First-principles data

gaseous SnH2(thf), name: dihydrido(tetrahydrofuran)tin / B2GP-PLYP-D3(BJ)//ωB97X-D3(BJ) (remark: not checked against measurements) / vertical ionization energy: 7.69 eV / adiabatic ionization potential (cation consists of loosely bound fragments): 6.52 eV / adiabatic electron affinity EA_ad (anion fragments into a weakly bound complex): 0.65 eV / E(neutral) − E(anion) at the optimised anion geometry (weakly bound fragments): 1.36 eV
rhodium aluminide (RhAl) (space group Pm-3m, #221), vanadium on a rhodium site at an antiphase domain boundary lying on (110), with a shift of 1/2[1-11], after sliding sideways from the ideal structure / r²SCAN / Bader charge of V at the site nearest the fault plane: 0.50 e / dNN(V), site closest to fault plane: 2.626 Å / net atomic charge of V from Bader analysis, far from the fault: 0.32 e / shortest interatomic distance to V at a site far from the fault: 2.614 Å / relaxation volume at a bulk-like site far from the fault plane: 2.6 Å3
Mo vacancy–H adatom complex in freestanding monolayer 2H-MoTe2 / r2SCAN+rVV10 (remark: the same atoms are lower as another defect; not checked against measurements) / binding energy of the complex for neutral defects (positive = bound): 1.55 eV
SiH4* dissociation into SiH3* + H* on the Ru(0001) surface at an acac coverage of 2.5 nm⁻², 1.59 nm² cell, acac: acetylacetonate / harmonic transition-state theory on RPBE//rev-vdW-DF2 (remark: may be too fast, as any rise to the separated fragments isn't counted) / log10 of the reverse reaction rate per site in s⁻¹ at unit coverages and 300 °C: 10.2
H interstitial in amorphous In-Ga-Zn-O (In:Ga:Zn = 2:3:1), mean over samples / HSE (remark: a learned potential made the glass; not checked against measurements; the RPA puts such levels lower in energy; some of its traps are shallow in r2SCAN, and may ionise in a larger cell) / thermodynamic (+1/-1) level measured downwards from the conduction band minimum, with the site optimized separately for each charge state: -0.54 eV
amorphous SiO2 with 4.1 OH per nm², reaction tBuCOOH → O2CtBu* + H* (by O-H scission, opening one of the surface's Si-O bonds; tBuCOOH = pivalic acid), 1.45 nm² cell, gas at 10 Pa / transition-state theory on rev-vdW-DF2//r2SCAN+rVV10 (remark: this method missed its lab check on sticking probabilities; one patch of a glass that a learned potential made; the slab has a lower form; with estimated vibrations) / lg(k/s⁻¹) for the reaction starting from the adsorbed state, 250 °C: -1.5
H3O⁺-assisted Si–O bond scission by HF in the hafnium silicate cluster Si(OH)3-OHf(OH)3 in water, 3 further explicit waters, etchant at 1 mol/L, its parts already together, associative path / r2SCAN-D4/SMD//B3LYP-D4 (remark: this method missed its lab check; includes the metal's uptake of water; the metal may hold too few waters; forms with a further bridge, which can be much lower, were left out) / Gibbs free energy of the reactant complex relative to the separated reactants at 25 °C: -86.2 kJ mol⁻¹ / relative Gibbs energy of intermediate 1 (adduct, 25 °C, separated reactants = 0): -59.8 kJ mol⁻¹ / ΔG(TS2, 2 H transfers) vs. separated reactants at 25 °C: -30.2 kJ mol⁻¹ / Gibbs free energy change from the separated reactants to the second intermediate, an adduct, at 25 °C: -62.5 kJ mol⁻¹ / relative Gibbs energy of TS3 (Si-O scission, 25 °C, separated reactants = 0): -38.0 kJ mol⁻¹ / G_rel of the product complex (25 °C, reference: infinitely separated reactants): -67.4 kJ mol⁻¹
silicon (Si), point defect Mn_i, charge 0, spin 3/2, about C3v symmetry, nucleus: Si with 4 Si at 2.36 to 2.42 Å and 1 Mn at 2.70 Å, 2.7 Å from the atom with the most spin, mean of 3 alike / DD-PBE0 on HSE06 geometries (remark: the isotropic part lacks core polarization) / ²⁹Si Fermi contact term: -2.57 MHz / anisotropic part b of the silicon-29 hyperfine interaction (where A∥ = a + 2b): -1.71 MHz
rutile-structured TiO2 with Ti-site Si substitution (1 in 8 f.u.), (001) film at +2% biaxial strain, space group C2 / GGA-PBEsol (remark: not checked against measurements) / strain energy relative to the unstrained cell: 21.3 meV per formula unit / mean in-plane stress σ∥ (tension positive): 4.7 GPa
L12 ScGa3 (space group Pm-3m, #221) / r2SCAN + Boltzmann transport with electron-phonon scattering (remark: this method missed its lab check on Hall coefficients for a constant mean free path) / initial slope dρ_H/dB of the ordinary Hall resistivity at 295 K (negative if electron-like): -2.78 ×10⁻¹⁰ m³/C / μ_Hall (T = 295 K, e-ph scattering only): 22 cm² V⁻¹ s⁻¹
amorphous InGaZnO4 (cooled at 3 K/ps), In atom (with a share of the trapped electrons; neighbours O at 2.11, 2.21, 2.23 and 2.35 Å; nearest metal Zn at 2.58 Å; 2.5 Å from the defect) at interstitial H (charge -1; as a hydroxyl; nearest metals In at 2.5 Å, In at 2.5 Å, In at 2.7 Å, Zn at 2.8 Å and Zn at 2.8 Å) / HSE06 ΔSCF on r2SCAN geometries (remark: not checked against measurements; a learned potential made the glass; it may ionize in a larger cell; metals trap two of the electrons, and in HSE06 such forms are almost never as stable as charge +1; includes a lasting rearrangement of the glass; without the cell's charged background, about 0.2 eV higher per unit of positive charge) / In 3d BE shift vs. mean In BE of the defect-free film: -0.96 eV
Hf0.5Zr0.5O2:Ce (Pca2₁, Ce on 6.25% of cation sites), (001) film at -2% biaxial strain, one quasi-random Hf15Zr15Ce2O64 cell, uniform polarization reversal with oxygen crossing the cation planes, through Pbcm / r2SCAN+rVV10 / mean anion displacement between the two polarization states, relative to the cations: 0.705 Å / effective charge of an anion over its travel: -1.98 e
zinc oxide (ZnO), point defect Sc_Zn, charge +1, no free-carrier scattering, 1e20 defects/cm³ / PBEsol (partly with r2SCAN force constants) + T-matrix and Boltzmann transport (remark: the same calculation in r2SCAN missed its lab check on dopants that give free carriers; the defect's scattering is probably a little low) / mode-averaged phonon-defect scattering rate at ν = 1.5 THz: 1.3 ns⁻¹ / mode-averaged phonon-defect scattering rate at ν = 2 THz: 4.1 ns⁻¹ / mode-averaged phonon-defect scattering rate at ν = 3 THz: 16 ns⁻¹ / mode-averaged phonon-defect scattering rate at ν = 4 THz: 17 ns⁻¹
(0001) surface of β-Si3N4 covered by 6.0 NH2 and 6.0 NH per nm², reaction N-H* + B2H6 → N-B2H5* + H2 (first ligand exchange), 1.50 nm² cell / RPBE//r2SCAN+rVV10 (remark: r2SCAN+rVV10 missed its lab check on barriers; a higher saddle may lie on the way; other bonds change too; the saddle covers only a later part of the step) / activation barrier from the start of the path: 1.68 eV / ETS relative to separated reactants: 1.60 eV / Ea,rev (from adsorbed products): 1.89 eV
rhodium (Rh) (space group Fm-3m, #225), free-standing (110) nanofilm (thickness 0.27 nm), 2 atomic layers, 300 K, current along [1-10] / PBEsol + non-self-consistent spin-orbit coupling on rescaled r2SCAN geometries (remark: not checked against measurements) / ballistic conductance normalised to width: 6.96 G₀/nm / area-specific ballistic conductance G_bal/A: 2.02 ×10¹⁵ S/m² / (G_bal/A)/(G_bal/A)_bulk: 0.884 / σ/σ_bulk in the constant relaxation time approximation with τ = τ_bulk: 0.808
gas-phase MoHF fragmenting into MoH and atomic fluorine / CCSD(T)//ωB97X-D3(BJ) (remark: not checked against measurements) / ΔE_diss(0 K): 5.01 eV
CH3NH2 on the Si/Ti-terminated C54 TiSi2(131) surface (a < b < c setting) / rev-vdW-DF2 (remark: this method missed its lab check on binding energies) / harmonic Gibbs free energy of adsorption at 10 Pa and 200 °C: -0.41 eV / harmonic Gibbs free energy of adsorption at 10 Pa and 300 °C: -0.17 eV / harmonic Gibbs free energy of adsorption at 10 Pa and 400 °C: 0.06 eV
tin-doped wurtzite Zn0.67Mg0.33O (2.08% of the cation sites) with 2.08% compensating cation vacancies, stress-free, one quasi-random Zn30Mg16SnO48 cell, single domain / r²SCAN (remark: not checked against measurements; linear only in small strains) / e31 piezoelectric coefficient: -0.54 C m⁻² / e15 piezoelectric coefficient: -0.41 C m⁻² / e31,f: -1.89 C m⁻²
OH-covered Cu2O(100) (5.6 bridging OH per nm²), a model for native Cu oxide, reaction SiMe2(NMe2)2 → SiMe2(NMe2)* + NMe2* (with further changes of bonds; SiMe2(NMe2)2 = bis(dimethylamino)dimethylsilane), 1.43 nm² cell / rev-vdW-DF2//r2SCAN+rVV10 (remark: r2SCAN+rVV10 missed its lab check on barriers; the saddle covers only part of the step) / reaction barrier from the adsorbed state: 1.58 eV / ETS relative to the separated reactants: 0.71 eV
second intermediate in the aqueous cleavage of the B-O bond of B(OH)2-OSi(OH)3 (a cluster model of borosilicate glass) by water (helped by F⁻), 3 further explicit waters, etchant at 1 mol/L, associative path; at this point: adduct / ωB97M-V/SMD//B3LYP-D4 / Wiberg bond index (WBI) for the B-O bond to the departing group: 0.79 / central B atomic charge (IAO): 0.88 e / leaving O atom charge (IAO): -0.92 e
Sc2RuSi2 (space group C2/m, #12), r2SCAN structure, axes b < c < a / GGA-PBEsol / average carrier speed at the Fermi level: 2.38 ×10⁵ m/s
Ta-for-Cu substitution in amorphous Cu50Ta50, mean over sites / PBEsol on r2SCAN geometries (remark: not checked against measurements; a learned potential made the glass; only 1 site gave a value; sites were chosen for an easy hop of the host's atom) / migration barrier into a neighboring Cu vacancy: 0.68 eV
sinoite (disilicon dinitride oxide), point defect Fe_Si, charge -1, spin 5/2, about C1 symmetry, nucleus: Si with 1 O at 1.63 Å and 3 N at 1.67 to 1.74 Å, 2.99 Å from the atom with the most spin / r2SCAN on HSE06 geometries (remark: the isotropic part lacks core polarization) / ²⁹Si Fermi contact term: -2.94 MHz / anisotropic part b of the silicon-29 hyperfine interaction (where A∥ = a + 2b): -0.51 MHz
surface reaction CH2NH2_ads → CH2_ads + NH2_ads over W(110) / r2SCAN+rVV10//rev-vdW-DF2 (remark: the same calculation in rev-vdW-DF2 missed its lab check) / energy barrier for the surface reaction from the adsorbed initial state: 0.78 eV
HfO2(-111) (monoclinic, clean surface), one impact of a neutral 50 eV Ar atom, incident along the normal, on a line that passes 0.83 Å from O 1.0 Å below the top and 1.46 Å from Hf 1.5 Å below the top, slab at 0 K, depths below the host's highest atom, negative above it / r2SCAN molecular dynamics (remark: one trajectory, not a mean) / kinetic energy of the projectile at t = 0.8 fs: 50.03 eV / kinetic energy of the projectile at t = 5 fs: 49.99 eV / kinetic energy of the projectile at t = 9.2 fs: 49.53 eV / kinetic energy of the projectile at t = 13.4 fs: 46.70 eV / kinetic energy of the projectile at t = 17.9 fs: 36.32 eV / kinetic energy of the projectile at t = 23.4 fs: 19.47 eV
gaseous SnOCl⁺, singlet, rearranged, cation of: chlorooxotin / ωB97X-D3(BJ) / Hirshfeld charge of the tin atom: 1.01 e / Hirshfeld charge of the oxygen atom: -0.23 e / Hirshfeld charge of the chlorine atom: 0.21 e
C dangling bond on a top-layer C_Si antisite back-bonded to three C atoms near the polar-face SiO2/4H-SiC interface (model 4), 0.9 Å into the 4H-SiC from interface 1, the Si face, (0001), of 4H-SiC against SiO2, total charge 0, reaction: C-H → bare C + H in a nearby bond / r2SCAN + harmonic transition-state theory (remark: one path at one site in one model; only H's modes are counted; no tunnelling; the same calculation in HSE06 missed its lab check) / KIE (kH/kD) of the forward reaction at 125 °C: 2.6 / KIE (kH/kD) of the forward reaction at 400 °C: 1.9
tetragonal zirconia, point defect As_O, with the pure elements as reservoirs / HSE (remark: not checked against measurements) / defect formation energy at the valence band maximum (q = +5): -7.96 eV / defect formation energy at the valence band maximum (q = +1): 5.40 eV / defect formation energy at the valence band maximum (q = -1): 12.84 eV
the aqueous cleavage of the Si-H bond of Si(SiH3)(CH3)(OH)-H (a cluster model of silicon with carbon) by OH⁻, 3 further explicit waters, etchant at 1 mol/L, associative path / r2SCAN-D4/SMD//B3LYP-D4 (remark: this method missed its lab check) / Gibbs free energy of the reactant complex relative to the separated reactants at 25 °C: -11.3 kJ mol⁻¹ / Gibbs energy of activation Δ‡G for TS1 measured from the isolated reactants (formation of the Si-O bond, 25 °C): 42.4 kJ mol⁻¹ / free energy of the adduct intermediate relative to the isolated reactants at 25 °C: 31.2 kJ mol⁻¹ / G_rel of TS2 (Si-H scission, 2 H transfers, T = 25 °C, isolated reactants as zero): 41.2 kJ mol⁻¹ / G_rel of the product complex (25 °C, reference: infinitely separated reactants): -88.5 kJ mol⁻¹
gaseous CF3COF, name: trifluoroacetyl fluoride / ωB97X-D3(BJ) / zero-point energy correction: 0.725 eV / lowest harmonic vibrational frequency: 52 cm-1 / highest harmonic frequency: 1980 cm-1
Sr-Si co-doped wurtzite AlN with 4.17% Sr and 4.17% Si on the cation sites, stress-free, one quasi-random Al44Sr2Si2N48 cell, single domain / LDA (remark: not checked against measurements) / e33 piezoelectric coefficient: 1.63 C m⁻² / e31 piezoelectric coefficient: -0.57 C m⁻² / e15 piezoelectric coefficient: -0.42 C m⁻² / e31,f: -1.09 C m⁻²
gaseous NiOBr, name: bromooxonickel / B2GP-PLYP-D3(BJ)//ωB97X-D3(BJ) (remark: the doublet is spin-contaminated, so the true gap may differ much) / Eel(doublet) − Eel(quartet): 0.14 eV